Crystal	Space group	Case	Theory	Remark	Result
Mo2W2S5Se3	P3m1	antimony dopant on a tungsten site (site 1 of 2), 1 out of 6	PBE+D3(BJ)	-	theoretical highest occupied to lowest unoccupied eigenvalue gap 0.000 eV
ordered Si0.5Ge2.5N4	Pm	neutral vacancy on the germanium sublattice (site 4 of 5), supercell size: 42 atoms	HSE06	-	theoretical highest occupied to lowest unoccupied eigenvalue gap 1.560 eV; net spin magnetisation per cell 4 μB; maximum local spin moment 0.629 μB
SnSi5	P3m1	gallium dopant on a silicon site (site 2 of 5), 20% Ga-doped	r²SCAN	-	theoretical highest occupied to lowest unoccupied eigenvalue gap 0.000 eV
Ga5InAs6	P1	neutral vacancy on the arsenic sublattice (site 4 of 6), supercell size: 24 atoms	MS2	-	theoretical highest occupied to lowest unoccupied eigenvalue gap 0.000 eV
perovskite-type RbNbO3	Amm2	neutral Nb vacancy, 30-atom cell	PBE0@PBE	-	theoretical highest occupied to lowest unoccupied eigenvalue gap 3.754 eV; net spin magnetisation per cell 1 μB; maximum local spin moment 0.246 μB
ordered Hf0.5Zr0.5Se2	P-3m1	antimony dopant on a selenium site (site 4 of 4), 4.17% Sb-doped	rev-vdW-DF2	-	theoretical highest occupied to lowest unoccupied eigenvalue gap 0.000 eV
ordered MoSe0.25Te1.75	Pm	neutral vacancy on the molybdenum sublattice (site 1 of 4), supercell size: 24 atoms	rev-vdW-DF2	-	theoretical highest occupied to lowest unoccupied eigenvalue gap 0.000 eV
Si3Ge2Sn	P3m1	lead dopant on a tin site (next to 3 Ge and 1 Si), 16.7% Pb-doped	LDA	-	theoretical highest occupied to lowest unoccupied eigenvalue gap 0.000 eV
cassiterite (SnO2)	-	neutral lithium interstitial, supercell size: 24 atoms	PW91	-	theoretical highest occupied to lowest unoccupied eigenvalue gap 0.000 eV
Hg3Cd2ZnS3Te3	Cm	-	HSE06	-	theoretical highest occupied to lowest unoccupied eigenvalue gap 0.186 eV
AlGa2N3	P63mc	neutral vacancy on the gallium sublattice (site 2 of 2), supercell size: 48 atoms	HSE06+D3(BJ)	-	theoretical highest occupied to lowest unoccupied eigenvalue gap 1.188 eV; net spin magnetisation per cell 3 μB; maximum local spin moment 0.583 μB
Al3GaPAs3	R3m	neutral aluminum on the arsenic site (next to 3 Al and 1 Ga), supercell size: 32 atoms	GGA-PBE	-	theoretical highest occupied to lowest unoccupied eigenvalue gap 0.000 eV
ZnGa2O4	I41/amd	Mn substituting for Zn, 1 in 4	HSE03	-	theoretical highest occupied to lowest unoccupied eigenvalue gap 2.615 eV; net spin magnetisation per cell 5 μB; maximum local spin moment 4.507 μB
Al7P2As2Sb3	Cm	Se substituting for As (site 1 of 2), 1 in 6	GGA-PBE	-	theoretical highest occupied to lowest unoccupied eigenvalue gap 0.000 eV
Co3O4	Fd-3m	neutral N interstitial, 28-atom cell	GGA-PBE	doubtful: the moment doesn't fit the electron count, so bands are partly filled on this k-mesh	theoretical highest occupied to lowest unoccupied eigenvalue gap 0.000 eV
Sn3Pb3S3Te2Se	Cm	neutral vacancy on the sulfur sublattice (site 1 of 2), supercell size: 36 atoms	r²SCAN+rVV10	-	theoretical highest occupied to lowest unoccupied eigenvalue gap 0.199 eV